Calculated properties

compound  symmetry  method  direction-averaged optical dielectric constant  n_∞ (orientational average)  linear birefringence (e-ray index minus o-ray index)
K₂TeI₆ (potassium hexaiodotellurate)  Fm3̄m, #225  EV93  4.859  2.204  0.000
CaSnSeO6  P312  SOGGA11  3.301  1.817  -0.196